First-principles data

compound  case  method  remark  ΔE_elec (quartet − doublet) [eV]
gaseous PtOBr  name: bromooxoplatinum  r2SCAN-D4//ωB97X-D3(BJ)  a ground state's spin is unsure  0.26
gaseous IrF2(OH)⁺  doublet, cation of: difluoro(hydroxo)iridium  r2SCAN-D4//ωB97X-D3(BJ)  -  0.27
gaseous OsBr4⁺  doublet, cation of: osmium tetrabromide  PBE0-D3(BJ)//ωB97X-D3(BJ)  -  0.16
gaseous TaCl(OEt)  name: chloro(ethoxo)tantalum  PBE0-D3(BJ)//ωB97X-D3(BJ)  a ground state's spin is unsure  -0.14
gaseous MoCl2(CO)3⁺  doublet, cation of: tricarbonyldichloromolybdenum  r2SCAN-D4//ωB97X-D3(BJ)  -  0.44
gaseous TaCl2(OMe)⁻  doublet, anion of: dichloro(methoxo)tantalum  ωB97M-V//ωB97X-D3(BJ)  -  0.29
gaseous IrI(CO)⁺  doublet, cation of: carbonyliodoiridium  r2SCAN-D4//ωB97X-D3(BJ)  -  0.73
gaseous Mo(CO)(PF3)⁻  doublet, anion of: carbonyl(trifluorophosphine)molybdenum  r2SCAN-D4//ωB97X-D3(BJ)  -  0.25
gaseous Ta(SH)2  name: bis(sulfanyl)tantalum  r2SCAN-D4//ωB97X-D3(BJ)  a ground state's spin is unsure  -0.01
gaseous MoO(acac)  name: (acetylacetonato)oxomolybdenum  PBE0-D3(BJ)//ωB97X-D3(BJ)  a ground state's spin is unsure  0.09
gaseous B(PH3)  name: (phosphine)boron  PBE0-D3(BJ)//ωB97X-D3(BJ)  a ground state's spin is unsure  0.13
gaseous MoCpMe(CO)⁻  doublet, anion of: carbonyl(cyclopentadienyl)(methyl)molybdenum  B2GP-PLYP-D3(BJ)//ωB97X-D3(BJ)  -  0.64
gaseous Fe(NO)2⁺  doublet, cation of: dinitrosyliron  B2GP-PLYP-D3(BJ)//ωB97X-D3(BJ)  the quartet is spin-contaminated, so the true gap may differ much  0.42
gaseous RhBr(CO)⁺  doublet, cation of: bromo(carbonyl)rhodium  PBE0-D3(BJ)//ωB97X-D3(BJ)  -  0.30
gaseous Ta(NEt2)2  name: bis(diethylamido)tantalum  B2GP-PLYP-D3(BJ)//ωB97X-D3(BJ)  -  0.33
gaseous RuO3⁻  doublet, anion of: ruthenium trioxide  PBE0-D3(BJ)//ωB97X-D3(BJ)  -  0.34
gaseous W(O)H2⁻  doublet, anion of: dihydridooxotungsten  B2GP-PLYP-D3(BJ)//ωB97X-D3(BJ)  a ground state's spin is unsure  0.20
gaseous Rh(O)H⁻  doublet, anion of: hydridooxorhodium  r2SCAN-D4//ωB97X-D3(BJ)  a ground state's spin is unsure  0.39
gaseous Rh(thd)⁻  doublet, anion of: (2,2,6,6-tetramethyl-3,5-heptanedionato)rhodium  PBE0-D3(BJ)//ωB97X-D3(BJ)  a ground state's spin is unsure  0.03
gaseous RhO3  name: rhodium trioxide  PBE0-D3(BJ)//ωB97X-D3(BJ)  -  0.45
gaseous HfCpCl⁻  doublet, anion of: chloro(cyclopentadienyl)hafnium  r2SCAN-D4//ωB97X-D3(BJ)  -  0.10
gaseous Ni(NH2)2⁺  doublet, cation of: diamidonickel  B2GP-PLYP-D3(BJ)//ωB97X-D3(BJ)  a ground state's spin is unsure  -0.61
gaseous RuO2Br2⁻  doublet, anion of: dibromodioxoruthenium  PBE0-D3(BJ)//ωB97X-D3(BJ)  -  0.16
gaseous Os(OH)3  name: trihydroxoosmium  B2GP-PLYP-D3(BJ)//ωB97X-D3(BJ)  -  0.48